{"compound": "diamond cubic elemental silicon", "system": "Nᵢ–Ge_Si pair, charge 0, spin 1/2, about Cs symmetry, nucleus: Si with 4 Si at 2.36 to 2.45 Å, 5.67 Å from the atom with the most spin", "method": "DD-PBE0 on HSE06 geometries", "spin-up minus spin-down electron count in the atom's Voronoi cell [electrons]": 0.056}